CrNiPt2 (I4/mmm, No. 139) | r2SCAN meta-GGA | density of states at the Fermi energy including spin-orbit interaction 0.95 per eV per atom | cohesive energy including spin-orbit coupling 4.88 eV per atom
CaMg2Pd3 (P4/mmm, No. 123) | r2SCAN meta-GGA | N(EF) 0.36 per eV per atom
Hg2NiF8 (C2/m, No. 12) | r²SCAN+U+rVV10 shifted to the HSE06 gap | calculated onset–gap separation (E_onset − E_gap) 0.14 eV | direct absorption edge (α = 10 μm⁻¹) 2.95 eV | absorption coefficient at 589 nm from direct transitions 0.00 per μm | theoretical maximum power conversion efficiency of a 0.5 μm thick solar cell from direct absorption 11.5 %
Gd2NBr3 (P-1, No. 2) | r²SCAN+rVV10 shifted to the HSE06 gap | direct absorption edge (α = 1 μm⁻¹) 4.31 eV | calculated onset–gap separation (E_onset − E_gap) 0.06 eV | direct absorption edge (α = 10 μm⁻¹) 4.66 eV | absorption coefficient at 589 nm from direct transitions 0.00 per μm | theoretical maximum power conversion efficiency of a 0.5 μm thick solar cell from direct absorption 0.0 %